DFT results

formula; system; theory; remark; result
SrTiO₃ perovskite; coherent (111) epilayer on BaSnO₃ substrate, SG Cc; r2SCAN+rVV10; not checked against measurements; "avg. bond distance for Sr 2.780 Å; shortest Sr bond length 2.607 Å; Sr effective coordination number 10.5; maximum displacement d_max of Sr from its ideal site 0.26 Å; avg. bond distance for Ti 1.929 Å; shortest Ti bond length 1.840 Å"
the gas-phase dissociative ionization e⁻ + Mo(CO)3(PMe3) → Mo(CO)3⁺ + PMe3 + 2 e⁻; -; ωB97M-V//ωB97X-D3(BJ); "not checked against measurements; far from the other functionals"; minimum energy thermochemically required for the reaction at 0 K 9.42 eV